Computed values

Q: What does r2SCAN give for the recoil ejection of H from the surface of initially clean W(110) with 14.2 H atoms added per nm² (outermost surface H, 3-fold coordinated to W, kicked straight out along the normal, lateral cell area 0.85 nm², 0 K)?
A: The mean length of its H–W bonds with the surface prior to the kick is 1.99 angstrom, the q_Bader of the kicked H (before the kick) is -0.41 e and the mean Bader charge ⟨q_W⟩ of its bonding partners before the recoil is 0.35 e.